DFT results

Crystal, Symmetry, Case, Theory, Remark, Formation energy per atom [eV per atom]
GaAl4N5, Imm2, -, DFT-LDA, -, -1.74
Hf3ZrC3O, "Pmmm, No. 47", -, rSCAN, doubtful: it includes the strain energy of another functional's geometry, -1.63
HfSn3S8, R-3m, -, PW91, doubtful: it includes the strain energy of another functional's geometry, -0.65
lead metaniobate, "R3, No. 146", -, DFT (PBEsol), -, -2.48
In2Ga2N3Sb, "Amm2, No. 38", -, DFT-LDA, doubtful: it includes the strain energy of another functional's geometry, 0.14
PtZrSe4, -, sheet, MACE-MPA-0 (machine-learned potential), -, -0.73
Zr3HfO8, "Pmm2, No. 25", -, DFT-LDA, -, -3.90
Bi4O3S3, P2/m, -, DFT-LDA, doubtful: it includes the strain energy of another functional's geometry, -0.72